We ran scalar-relativistic MP2 on the isolated neutral Si–Lu diatomic system (lowest state identified, atoms colliding head-on, vs. initial relative kinetic energy) (remark: not checked against measurements) and found that its minimum internuclear distance at a collision energy of 1000 eV is 0.556 angstrom. When an O atom (neighbours In at 2.07 Å (which has 5 O), Zn at 2.13 Å (5 O), In at 2.22 Å (5 O), In at 2.27 Å (5 O)) in underdense amorphous InGaZnO4 of density 4.75 g/cm³ (quenched structure 1, no defects, broadening of 1 eV, energy axis shifted so the ZnO peak matches experiment) is calculated with r2SCAN with a full core hole (remark: such values missed their lab check; a learned potential made the glass), the O K-edge onset energy (σ = 0.25 Mb) is 531.14 eV, the center of gravity of the O K-edge absorption from 528 to 548 eV is 538.28 eV, the O K-edge XANES peak energy (peak 1 of 4) is 532.7 eV, the energy of the 2nd of 4 maxima in the oxygen K-edge X-ray absorption spectrum is 538.1 eV, the photon energy at the 3rd of 4 O K-edge absorption maxima is 542.9 eV and the photon energy of the 4th of 4 absorption maxima at the oxygen K edge is 545.7 eV. When the gas-phase ion-pair formation e⁻ + GaMe3(SMe2) → GaMe2(SMe2)⁺ + CH3⁻ + e⁻ is calculated with r2SCAN-D4//ωB97X-D3(BJ) (remark: not checked against measurements), the thermodynamic threshold (T = 0 K) is 8.11 eV. We ran rev-vdW-DF2//r2SCAN+rVV10 on NH3 adsorbed on Si(111), with one OH on each top Si atom (coverage 0.87 per nm², intact) (remark: not checked against measurements; an idealized termination) and found that its E_slab+ads − E_slab − E_ads,free is -0.73 eV.